| Crystal | Case | Functional | Remark | Result |
|---|---|---|---|---|
| AlN in the flat-layer P6_3/mmc-type hexagonal structure (planarity imposed), with Ca on 8.33% and Si on 8.33% of cation sites | clamped to the wurtzite phase's (0001) plane at 0% biaxial strain, one quasi-random Al40Ca4Si4N48 cell | r2SCAN+rVV10 | - | ECN(N) 3.3; average bond length of N 1.823 Å |
| interfacial F in the Mo(110)/N-TiN(111) coincidence interface (N-terminated TiN) | one solute atom per 0.98 nm², matched at 14:13 surface cells, rotated by 0.8°, TiN strained by 0.2% and -2.7% | DFT-PBEsol | the same calculation in r2SCAN missed its lab check; an idealized interface, with no sites tried inside the TiN; the fracture surfaces are metastable | Rice-Wang change in work of separation per solute atom, solute on the Mo fracture surface (negative if embrittling) -3.77 eV |
| magnesium- and tantalum-codoped wurtzite AlN, with 16.7% and 8.33% of cation sites occupied, respectively | stress-free, one quasi-random Al36Mg8Ta4N48 cell | r2SCAN+rVV10 | - | average Bader charge of Al 2.50 e; average Bader charge of Mg 1.70 e; average Bader charge of Ta 2.50 e; average Bader charge of N -2.36 e |
| Mo(110), with half a layer of O in threefold hollows (2×1) | C atom (in C4H10Ga; bonded to 3 H and C; one of 2 alike) of reacted GaEt3 (split into C4H10Ga (on O) and C2H5 (on Mo)), coverage 0.89 per nm² | r2SCAN on r2SCAN+rVV10 geometries | other products may be lower | ground-state QTAIM charge of C 0.08 e |
| conversion of the ring species cyclo[CH2CH2CH2CH2CH2CH]* to cyclo[CH2CH2CH2CH2CHCH]* with release of H* onto Co(0001) | - | harmonic transition-state theory on RPBE//rev-vdW-DF2 | - | log10 of the rate constant of the forward reaction in s⁻¹ at 200 °C 9.7; log10 of the rate constant of the forward reaction in s⁻¹ at 300 °C 10.3; log10 of the rate constant of the forward reaction in s⁻¹ at 400 °C 10.7; log10 kb (s⁻¹ per site, unit coverages) at 300 °C 8.3 |
| monoclinic (P21/c) ZrO2 with Gd on 12.5% of the cation sites, Ge on 6.25% of the cation sites and compensating vacancies on 3.12% of the O sites | stress-free, one quasi-random Zr26Gd4Ge2O62 cell | r2SCAN+rVV10 | - | orientationally averaged static dielectric constant, clamped cell 19.3; smallest principal static relative permittivity, strain-clamped 16.8; middle eigenvalue of the static dielectric tensor at fixed strain 19.6; largest principal low-frequency dielectric constant, clamped (fixed strain) 21.4 |
| BOC(CH3)(CHC(CH3)(O))* → acac* + B* on the Ir(111) surface | acac: acetylacetonate | harmonic transition-state theory on RPBE//rev-vdW-DF2 | - | log10 of the rate constant of the forward reaction in s⁻¹ at 200 °C -3.0; log10 of the rate constant of the forward reaction in s⁻¹ at 300 °C 0.0; log10 of the rate constant of the forward reaction in s⁻¹ at 400 °C 2.0; log10 kb (s⁻¹ per site, unit coverages) at 300 °C 8.6 |
| bare monoclinic WO3(001) | ordered monolayer of the amine C12H27N (R-NH2 → RNH2*, R = dodecyl), 1.84 molecules per nm², 1 per cell | BEEF-vdW on rev-vdW-DF2 geometries | not checked against measurements | ΔE_rxn per molecule (vs uncoated surface + gas, negative if favourable) -1.81 eV |